formula & space group & system & functional & remark & result \\
\hline
quartz (SiO$_2$) & P3$_2$21 & chromium atom occupying a silicon lattice site, net spin 2 μB at charge 0 and 3 μB at charge -1 & HISS & - & ΔQ (0/-1) 4.01 amu^½ Å; ΔR$_{max}$ between charge states 0 and -1 0.36 angstrom \\
gaseous Ti(OMe)4(OH2) & - & name: aquatetramethoxotitanium & ωB97M-V//ωB97X-D3(BJ) & - & oxygen 2p content of the orbital vacated by vertical electron removal 80 %; hydrogen 1s content of the orbital vacated by vertical electron removal 13 %; carbon 2p content of the orbital vacated by vertical electron removal 5 %; rms radius of the orbital vacated by ionization without geometry relaxation 2.4 angstrom \\
SiCl$_2$I$_2$ on the Si-terminated C49-TiSi$_2$(021) surface (a < c < b) & - & - & rev-vdW-DF2 & - & adsorption-induced change in zero-point energy 0 eV; net Bader charge of the adsorbate -0.20 e; Δφ on adsorption at 1.36 nm² per adsorbate -0.02 eV; maximum harmonic vibrational wavenumber of the adsorbate 534 cm-1 \\
reaction RhCp(CO)2(g) + 5/2 N2O(g) → Rh(s) + 3/4 CpH(g) + CO2(g) + 9/4 CO(g) + 5/2 N2(g) + 1/4 H2O(g) & - & - & RPBE//rev-vdW-DF2 & this method missed its lab check, putting depositions too far uphill & electronic contribution to the reaction energy -4.47 eV; Gibbs free energy change at 200 °C for gaseous reactants and products each at 1 bar -6.96 eV; Gibbs free energy change at 300 °C for gaseous reactants and products each at 1 bar -7.43 eV; Gibbs free energy change at 400 °C for gaseous reactants and products each at 1 bar -7.90 eV \\
the gas-phase dissociation iPrOH → (CH3)2COH + H & - & parent molecule: isopropanol & ωB97M-V//ωB97X-D3(BJ) & not checked against measurements & bond dissociation energy at 0 K 3.94 eV \\
bare monoclinic HfO$_2$(001) substrate & - & ordered monolayer of the thiol C4H10S (R-SH → RS* + H*, R = butyl, H* on a surface anion) & r2SCAN+rVV10 on rev-vdW-DF2 geometries & not checked against measurements; a small difference, which magnifies errors & energy change per molecule added on taking the packing density from 2.53 to 3.79 per nm² (negative if energy is released) -1.9 eV \\
non-crystalline In-Ga oxide of metal composition In:Ga = 1:5 & - & O atom (neighbours Ga at 1.86 Å (which has 4 O), Ga at 1.88 Å (5 O), Ga at 2.10 Å (5 O)), defect-free, quenched sample 2 & LAK ΔSCF on r2SCAN geometries & not checked against measurements; a learned potential made the glass & XPS chemical shift ΔE$_b$ of the O 1s level relative to its mean in the defect-free film -0.21 eV \\
amorphous 2:1:1 indium-gallium-zinc oxide & - & O atom (neighbours Ga at 1.86 Å (which has 4 O), Ga at 1.94 Å (5 O), Ga at 2.13 Å (5 O), Zn at 2.17 Å (5 O); 3.79 Å from the defect) at an O vacancy holding one H (charge +1; as H on metal; the missing O was bonded to 1 In, 1 Ga and 2 Zn; nearest metals In at 1.9 Å, Zn at 2.0 Å, Zn at 2.1 Å, Ga at 2.2 Å and Ga at 3.6 Å) & HSE06 ΔSCF on r2SCAN geometries & not checked against measurements; a learned potential made the glass; without the cell's charged background, about 0.2 eV higher per unit of positive charge & XPS chemical shift ΔE$_b$ of the O 1s level relative to its mean in the defect-free film 0.30 eV \\
gaseous IrO & - & name: iridium monoxide & r2SCAN-D4//ωB97X-D3(BJ) & not checked against measurements; includes a large, rough spin-orbit shift; a ground state's spin is unsure & vertical electron affinity 2.21 eV; EA (adiabatic) 2.22 eV \\
amorphous TiO2 with 4.1 OH per nm² & - & reaction [C4H11O3P]* + Ru(tmm)(CO)3 → [C4H11O3P]Ru(tmm)(CO)2* + CO (Ru(tmm)(CO)3 = tricarbonyl(trimethylenemethane)ruthenium) at a full inhibitor layer of butylphosphonic acid (bound by BuPO3H2 + OH* → PC4H10O3* + H2O; 3.4 per nm²), 1.46 nm² cell, gas at 10 Pa & transition-state theory on optB88-vdW//r2SCAN+rVV10 & not checked against measurements; an unconfirmed saddle; one patch of a glass that a learned potential made; the separated products may be too high; with estimated vibrations & log10 of net reaction events per site per second at 150 °C, disregarding competing reactions -10.1; log10 of net reaction events per site per second at 250 °C, disregarding competing reactions -8.3; log10 of net reaction events per site per second at 350 °C, disregarding competing reactions -7.1 \\
a free-standing (101) film of 3 cation layers cut from polar orthorhombic (Pca21) Hf0.5Zr0.5O2 & - & polar axis c, Hf and Zr in alternate planes, bare, faces named by its polarization as cut & PBEsol on r2SCAN+rVV10 geometries & not checked against measurements & parent-crystal ΔE vs. bulk monoclinic (P21/c) 55.2 meV per cation \\
amorphous InGaZnO4 of low density (4.75 g/cm³) & - & Ga atom (with a share of the trapped electrons; neighbours O at 1.82, 1.88 and 1.90 Å; nearest metal Zn at 2.59 Å; 1.62 Å from the defect) at an O vacancy (charge 0; the missing O was bonded to 2 Ga and 1 Zn; nearest metals Zn at 1.3 Å, Ga at 1.6 Å, Ga at 1.7 Å, Ga at 3.5 Å and In at 3.8 Å) & HSE06 ΔSCF on r2SCAN geometries & not checked against measurements; a learned potential made the glass & XPS chemical shift ΔE$_b$ of the Ga 2p level relative to its mean in the defect-free film -0.33 eV \\
cubic BAs & F$\bar{4}$3m & Shockley partial with its Burgers vector at 30° to the dislocation line, Burgers vector 1/6⟨112⟩, line along ⟨110⟩, glide plane (111), core structure: shuffle set, without the glide set's core column, dipole array with cores 16 Å apart & dielectric-dependent r2SCAN hybrid on r2SCAN geometries & the same calculation in r2SCAN missed its lab check; the structures' cores lie at unlike spacings & E$_{core}$ − E$_{core}$(lowest structure in r2SCAN), As/B core average 0.660 eV/Å \\
bare Ru(0001) & - & reaction Hf(NMe2)4 → C8H23HfN4* + H* (by C-H scission; Hf(NMe2)4 = tetrakis(dimethylamido)hafnium) at a full inhibitor layer of methanethiol (bound by MeSH → CH3S* + ½ H2; 6.3 per nm²), less one molecule per cell,, 1.57 nm² cell & rev-vdW-DF2//r2SCAN+rVV10 & not checked against measurements; the inhibitors move aside, over an unknown barrier & transition-state energy relative to the separated reactants 0.31 eV; activation energy E$_a$ referenced to the adsorbed state 0.57 eV; E$_{TS}$(inhibited) − E$_{TS}$(uninhibited), each at its best site 3.14 eV; reaction energy from the separated reactants to the adsorbed products -0.06 eV \\
zinc-blende CdS & - & interstitial titanium atom & DD-RSH-CAM & a lower state may be missing; less sure for a partly filled d or f shell; this method missed its lab check & transition level ε(3+/4+) measured from the VBM 0.30 eV; transition level ε(3+/4+) measured down from the CBM 2.38 eV; transition level ε(2+/3+) measured from the VBM 1.29 eV; transition level ε(2+/3+) measured down from the CBM 1.39 eV \\
wurtzite GaN & - & nitrogen vacancy, charge 0, spin 1/2, about Cs symmetry, nucleus: Ga with 4 N at 1.94 to 1.95 Å, 3.2 Å from the atom with the most spin & HSE06 & - & ⁶⁹Ga nuclear quadrupole coupling eQV_zz/h 2.94 MHz; EFG asymmetry (V$_{xx}$ − V$_{yy}$)/V$_{zz}$ 0.41; Voronoi spin population of the atom 0.011 electrons; s-projected spin magnetization within the atom's PAW sphere 0.003 electrons; PAW-sphere p spin population of the atom 0.006 electrons; N$_d$↑ − N$_d$↓ in the atom's PAW sphere 0.001 electrons \\
bixbyite In$_2$O$_3$ & - & zinc atom occupying an indium lattice site, charge +1, spin 1, on the In site with 6 O at a mean 2.19 Å, about C2 symmetry, nucleus: In with 6 O at 2.11 to 2.25 Å, 4.36 Å from the atom with the most spin, mean of 2 alike & HSE06 & a lower, rearranged state exists; the isotropic part lacks core polarization & ¹¹⁵In isotropic hyperfine constant -13.6 MHz; axial component of the ¹¹⁵In hyperfine tensor, (A∥ − a$_{iso}$)/2 0.42 MHz \\
anatase TiO$_2$ with 3 Ti replaced by Hf in a supercell of 8 formula units & - & one quasi-random cell, stress-free, space group P2, the ideal anatase cell's axes a ≤ b & PBEsol & not checked against measurements & cell length a 3.845 angstrom; cell length b 3.845 angstrom; lattice parameter c 9.988 angstrom; V$_f$.u. 36.91 Å³; maximum lattice angle deviation from 90° 0.1 ° \\
H-Si(100) surface (2×1, 1 H on each dimer atom) & - & etch step (*Si)2(*SiH)Si(NH2) + HF(g) → (*Si)2SiF(NH2) + *SiH2 (HF breaking the Si-Si dimer bond), 1.18 nm² cell & rev-vdW-DF2//r2SCAN+rVV10 & not checked against measurements & reactant adsorption energy (negative if bound) -0.56 eV; energy of reaction (infinitely separated reactants to product) -1.37 eV \\
polar orthorhombic (Pca21) Hf$_{0.5}$Zr$_{0.5}$O$_2$ with Gd on 12.5% of the cation sites and compensating vacancies on 3.12% of the O sites & - & stress-free, one quasi-random Hf14Zr14Gd4O62 cell, lowest unconstrained path found for polarization reversal in 32 formula units & PBEsol & not checked against measurements & energy barrier to polarisation reversal, ΔE$_b$ 62.2 meV per formula unit \\
extra S atom at an interstitial site inside free-standing Janus monolayer WSSe in the 2H phase & - & - & HSE06 & - & favored charge state with the Fermi energy at the gap centre 0.00 e; q$_{max}$ (stable charge states) 1 e; minimum stable charge state 0.00 e \\
monoclinic (P21/c) Hf0.5Zr0.5O2 & - & clamped to the polar phase's (101) plane at -1% biaxial strain, in its own lowest orientation, one quasi-random Hf16Zr16O64 cell & HSE06 on r2SCAN+rVV10 geometries & not checked against measurements; the monoclinic phase is strongly distorted & theoretical band gap 6.1 eV \\
AlH(CH$_3$)Cl* fragmentation step giving AlHCl* + CH$_3$* on an IrAl(110) slab with an Al/Ir mixed termination & - & - & rev-vdW-DF2 & this method missed its lab check; a bond is so stretched that an adsorbate may be little more than its pieces & activation energy (E$_a$) relative to the adsorbed reactant state 0.80 eV \\
c-BN & - & copper atom occupying a boron lattice site, charge -2, atom: B with 4 N at 1.48 to 1.59 Å, 2.6 Å from the defect & r2SCAN ΔSCF & such values missed their lab check, which had only other elements & B 1s core-level shift relative to the perfect crystal -1.50 eV; initial-state B 1s binding-energy shift with respect to the pristine crystal -1.49 eV; screening contribution to the B 1s binding-energy shift with respect to the pristine crystal -0.01 eV \\